Calculations on SrPdP (P-6m2) with r2SCAN yield a reflectance (450 nm) of 44 %, a reflectance (550 nm) of 45 %, a reflectance (633 nm) of 44 % and a reflectance (650 nm) of 42 %.
Calculations on thallium strontium thorium chloride (Tl2SrThCl8) (Pmmm) with r2SCAN+rVV10 yield an electron mass (along a) of 3.8 m_e.
With HSE06, we obtain for C22H19CuN3O5S (P1) a calculated band gap of 3.22 eV.
With r2SCAN, we obtain for CaH2Br2 (P-1) an electron effective mass of 2.30 m_e.
Calculations on the Ta-W compound Ta3W13 (Amm2) with r2SCAN yield a calculated band gap with spin-orbit coupling of 0.00 eV.
With r2SCAN, we obtain for lanthanum osmium oxide (La5Os2O12) (C2/m) a sizes of spin moments (with spin-orbit coupling, Os) of 0.65 μB.
Calculations on nickel platinum fluoride (NiPt2F8) (C2/m) with r2SCAN+U yield an elastic constant (C46) of 2.9 GPa.
With r2SCAN+rVV10, we obtain for mercury indium thorium bromide (HgIn2ThBr6) (P1) a states at Fermi level with spin-orbit coupling of 0.02 per eV per atom.
Calculations on hafnium bismuth phosphide (Hf2BiP) (R3m) with r2SCAN yield a reflectance (450 nm) of 48 %, a reflectance (550 nm) of 52 %, a reflectance (633 nm) of 51 % and a reflectance (650 nm) of 51 %.
Calculations on rubidium sodium tin oxide (RbNaSnO3) (C2/c) with r2SCAN yield a field gradient Vzz (Rb) of 8.19 ×10²¹ V/m², a field gradient's asymmetry (Rb) of 0.18, a quadrupole coupling size (Rb) of 26.4 MHz, a highest NQR line (Rb) of 13.3 MHz, a field gradient Vzz (Na) of 0.54 ×10²¹ V/m² and a field gradient's asymmetry (Na) of 0.12.
Calculations on Ca5P3H (P63/mcm) with r2SCAN yield an electrons per atom (filled shells, P 3p) of 4.9, a band centre from the valence band top (filled shells, P 3p) of -2.29 eV, an electrons per atom (filled shells, H 1s) of 1.6 and a band centre from the valence band top (filled shells, H 1s) of -4.32 eV.
Calculations on CsGeH3 (Pnma) with r2SCAN yield a mean Bader basin volume (Cs) of 40.4 Å³, a mean Bader basin volume (Ge) of 28.8 Å³ and a mean Bader basin volume (H) of 12.5 Å³.
Calculations on YHIBr (R3m) with r2SCAN+rVV10 yield an electron density of states mass of 4.6 m_e, an effective density of conduction states at 300 K of 2.4e+20 per cm³, a distance to the next conduction band of 0.36 eV, a hole mass of 1.0 m_e, a hole density of states mass of 2.3 m_e and an effective density of valence states at 300 K of 8.8e+19 per cm³.
With r2SCAN+rVV10, we obtain for cesium magnesium scandium iodide (CsMgScI6) (P312) an energy above hull of 59 meV/atom, a cohesive energy of 3.13 eV/atom, a density of 3.88 g/cm³ and a formation energy with spin-orbit coupling of -1.392 eV/atom.
Calculations on the Sr-Zn-Al compound Sr2ZnAl3 (Cm) with r2SCAN yield a volume of 24.6 Å³/atom.
With r2SCAN, we obtain for the Sc-Ni-Ir-Al compound Sc2NiIrAl4 (Amm2) a states at Fermi level with spin-orbit coupling of 0.52 per eV per atom and a cohesive energy with spin-orbit coupling of 4.96 eV/atom.
With r2SCAN shifted to the HSE06 gap, we obtain for LiNb3Cl8 (Cmce) a refractive index at 589 nm (along a) of 2.03, a refractive index at 589 nm (along b) of 1.97 and a refractive index at 589 nm (along c) of 1.98.
Calculations on the 119Sn Mössbauer spectrum of SrPt2AlSn (P21/m) with r2SCAN yield an isomer shift against CaSnO3 or SnO2 (Sn) of 1.69 mm/s, a quadrupole splitting (Sn) of -0.12 mm/s, a field gradient Vzz (Sn) of 1.45 ×10²¹ V/m² and a field gradient's asymmetry (Sn) of 0.21.
Calculations on Na5CuO2(OH)2 (Pnma) with r2SCAN yield a hole mass (along b) of 13 m_e.
Calculations on thallium silver barium chloride (TlAgBaCl6) (P312) with r2SCAN+rVV10 yield an electron density of states mass of 0.93 m_e, an effective density of conduction states at 300 K of 2.2e+19 per cm³, a distance to the next conduction band of 3.21 eV, a hole mass of 6.5 m_e, a hole density of states mass of 7.9 m_e and an effective density of valence states at 300 K of 5.6e+20 per cm³.
Calculations on iron bismuth oxide (Fe2BiO) (I41/amd) with r2SCAN yield a formation energy of -0.31 eV/atom.
With r2SCAN, we obtain for K3Sc2PuS6 (C2/m) a nearest neighbours (Sc–S) of 2.63 Å, a nearest neighbours (Pu–S) of 2.78 Å and a nearest neighbours (K–S) of 3.09 Å.
Calculations on radium niobium oxide (RaNb5O8) (P4/m) with r2SCAN yield a states at the Fermi level per eV per atom of its element (Ra 6d) of 0.018, a states at the Fermi level per eV per atom of its element (Nb 4d) of 0.31 and a states at the Fermi level per eV per atom of its element (O 2p) of 0.035.
Calculations on the Ti-Co-In compound Ti5Co6In (Cmmm) with r2SCAN yield a volume of 13.6 Å³/atom.